{"compound": "NaSrRhF6", "space_group": "#149", "method": "DD-r²SCANH", "calculated widest gap in the density of states around EF [eV]": 8.470, "calculated energy gap between occupied and unoccupied states [eV]": 8.470}
{"compound": "CaHgBr2", "space_group": "#166", "system": "(11-20) surface plane, slab thickness = 10.4 Å", "method": "DFT-PBEsol", "ionization potential (IP) [eV]": 5.10}
{"compound": "IrPdGe", "space_group": "#129", "system": "substitutional Co on the Ir site, 1 out of 8", "method": "DFT-PBEsol", "substitution energy E_sub [eV]": -0.28}
{"compound": "Fe3Si", "space_group": "Fm-3m", "system": "In substituting for Si, 1 in 8", "method": "DFT-PBEsol", "remark": "doubtful", "total magnetization of the cell [Bohr magnetons]": 39.87}
{"compound": "Cs2K3CuBi2", "space_group": "#160", "method": "DFT (LDA)", "remark": "doubtful: it includes the strain energy of another functional's geometry", "energy relative to the composition-weighted average of Cs5CuBi2 and K5CuBi2 in their R-3m forms [meV atom⁻¹]": -13.28}
{"compound": "copper(III) fluoride", "system": "substitutional Br on the F site in a sheet, 1 out of 24", "method": "DFT-PBEsol", "remark": "doubtful: two programs disagree under PBEsol", "calculated energy gap between occupied and unoccupied states [eV]": 0.499}
{"compound": "V5Pd", "space_group": "#12", "system": "(010) surface plane, slab thickness = 9.1 Å", "method": "DFT-r2SCAN", "work function [eV]": 3.73}
{"compound": "perovskite cadmium metastannate", "system": "(100) surface plane, slab thickness = 8.4 Å", "method": "r²SCAN+D3(BJ)-ATM", "EA [eV]": 5.24}
{"compound": "wurtzite-derived beryllium silicon nitride", "system": "(010) surface plane, slab thickness = 14.4 Å", "method": "DFT-PBEsol", "specific surface energy [J/m2]": 2.59}
{"compound": "SrMgAu5", "space_group": "#119", "system": "substitutional Pb on the Mg site, 1 out of 4", "method": "optB88-vdW", "electronic density of states near the Fermi level (within about 0.4 eV) [states/eV per atom]": 0.331}
{"compound": "Ba2Bi", "space_group": "#139", "method": "DFT-PBEsol", "volume [Å3/atom]": 42.9}
{"compound": "Zr6ON", "space_group": "#149", "method": "DFT-PBEsol", "electronic density of states near the Fermi level (within about 0.4 eV) [states/eV per atom]": 0.730, "energy relative to the composition-weighted average of Zr3O and Zr3N in their P-31c forms [meV atom⁻¹]": -0.952}
{"compound": "Si3C2Ge", "space_group": "#115", "system": "neutral missing Ge atom, 48-atom supercell", "method": "DFT-HSE06", "remark": "doubtful", "electronic density of states near the Fermi level (within about 0.4 eV) [states/eV per atom]": 0.136}
{"compound": "α-zirconium nitride chloride", "space_group": "#59", "system": "free-standing 2D crystal, 1L", "method": "r²SCAN+rVV10", "ionization potential (IP) [eV]": 6.76}
{"compound": "WRuNi2", "space_group": "#123", "system": "substitutional Ir on the Ru site, 1 out of 8", "method": "N12", "electronic density of states near the Fermi level (within about 0.4 eV) [states/eV per atom]": 0.749}
{"compound": "Ir3Co", "space_group": "#187", "system": "substitutional Ni on the Ir site (next to 12 Ir), 1 out of 27", "method": "DFT-r2SCAN", "electronic density of states near the Fermi level (within about 0.4 eV) [states/eV per atom]": 0.989, "spin polarization around the Fermi energy [%]": 1.26, "total magnetization of the cell [Bohr magnetons]": 22.79, "maximum local spin moment [Bohr magnetons]": 2.103}